First-principles data

PBE run on MnBiSbTe4, 2D sheet, biaxial strain ε∥ = +1.2% finished: mean distance to the nearest neighbour = 2.985 Å, height between the outermost atoms = 10.64 Å, shortest distance from Bi to its first shell of neighbours = 3.052 Å, longest distance from Bi to its first shell of neighbours = 3.320 Å
PBE run on TiNb3Ru8 (space group P-4m2), fixed TiNb3Co8 cell finished: mean distance to the nearest neighbour = 2.494 Å, mean distance from the Ru site to its 6 nearest neighbours = 2.369 Å
PBE run on Pd2Pt3 (space group R-3m), fixed Pd2Ni3 cell finished: mean distance to the nearest neighbour = 2.593 Å, mean distance from the Pt site to its 12 nearest neighbours = 2.636 Å
PBE run on ScCo4Si (space group P-6m2), on the lattice of YCo4Si finished: mean distance to the nearest neighbour = 2.456 Å, mean distance from the Sc site to its 18 nearest neighbours = 3.065 Å
PBEsol run on WSiC2 (space group P3m1), +1% biaxial (0001) strain at constant perpendicular cell length finished: mean distance to the nearest neighbour = 1.946 Å, shortest distance from W to its first shell of neighbours = 2.008 Å, longest distance from W to its first shell of neighbours = 2.108 Å
PBE run on ScPb2TaO6 (space group Amm2), +2% biaxial (001) strain at constant perpendicular cell length finished: mean distance to the nearest neighbour = 2.055 Å, shortest distance from Pb to its first shell of neighbours = 2.392 Å, longest distance from Pb to its first shell of neighbours = 2.485 Å
PBE run on Ir4GeSi3 (space group R3), fixed Co4GeSi3 cell finished: mean distance to the nearest neighbour = 2.353 Å, mean distance from the Ir site to its 13 nearest neighbours = 2.576 Å
r2SCAN run on RuWTi2O8 (space group Cm), fixed HfWTi2O8 cell finished: mean distance to the nearest neighbour = 1.889 Å, mean distance from the Ru site to its 6 nearest neighbours = 2.043 Å
PBEsol run on Sr2GaMnO5F (space group Pmmm), applied [100]–[001] shear of +1.5% (remark: not the ground state) finished: mean distance to the nearest neighbour = 2.042 Å, shortest distance from Sr to its first shell of neighbours = 2.607 Å, longest distance from Sr to its first shell of neighbours = 2.806 Å
PBE run on NbWMo2 (space group P2/m), +2% biaxial (001) strain at constant perpendicular cell length finished: mean distance to the nearest neighbour = 2.780 Å, shortest distance from Nb to its first shell of neighbours = 2.790 Å, longest distance from Nb to its first shell of neighbours = 2.827 Å
LDA run on SnSi3 (space group P-4m2), fixed GeSi3 cell finished: mean distance to the nearest neighbour = 2.325 Å, mean distance from the Sn site to its 4 nearest neighbours = 2.449 Å
PBE run on InAl3O6 (space group R3), fixed GaAl3O6 cell finished: mean distance to the nearest neighbour = 1.869 Å, mean distance from the In site to its 6 nearest neighbours = 2.156 Å
r2SCAN run on B2AsSb (space group R3m), fixed B2PSb cell finished: mean distance to the nearest neighbour = 2.072 Å, mean distance from the As site to its 4 nearest neighbours = 2.080 Å
PBE run on Al3GaS6 (space group R3), +2.25% uniaxial deformation along [0001], cell otherwise fixed finished: mean distance to the nearest neighbour = 2.411 Å, shortest distance from S to its first shell of neighbours = 2.402 Å, longest distance from S to its first shell of neighbours = 2.603 Å
PBEsol run on WMo2N3 (space group C2/m), +3% biaxial strain in the (001) plane, other dimensions held finished: mean distance to the nearest neighbour = 2.190 Å, shortest distance from W to its first shell of neighbours = 2.180 Å, longest distance from W to its first shell of neighbours = 2.197 Å
PBE run on PtPdSi2 (space group Pmc21), +1.5% uniaxial deformation along [010], cell otherwise fixed finished: mean distance to the nearest neighbour = 2.454 Å, shortest distance from Si to its first shell of neighbours = 2.432 Å, longest distance from Si to its first shell of neighbours = 2.857 Å